Calculations on the etch step (*Ge)2(*GeH)GeF + F2(g) → (*Ge)2GeF2 + *GeHF (F2 breaking the Ge-Ge dimer bond) on Ge(100)(2×1) with two H atoms per dimer (one on each Ge) (lateral cell size: 1.28 nm²) with r2SCAN+rVV10 yield a length of the new Ge-F bond in the product (shorter of two) of 1.74 Å and a length of the new Ge-F bond in the product (longer of two) of 1.79 Å.